HSE06 ΔSCF on r2SCAN geometries predicts that an In atom (with a share of the trapped electrons; neighbours O at 2.09, 2.11, 2.18 and 2.39 Å; nearest metal In at 2.68 Å; 4.05 Å from the defect) at interstitial H (charge -1; as a hydroxyl; nearest metals Ga at 2.5 Å, Zn at 2.7 Å, In at 3.0 Å, In at 3.2 Å and Zn at 3.6 Å) in InGaZnO4 (amorphous) (remark: not checked against measurements; a learned potential made the glass; metals trap two of the electrons, and in HSE06 such forms are almost never as stable as charge +1; includes a lasting rearrangement of the glass; without the cell's charged background, about 0.2 eV higher per unit of positive charge) has a ΔE_B(In 3d) with respect to the pristine-film In average of -0.34 eV.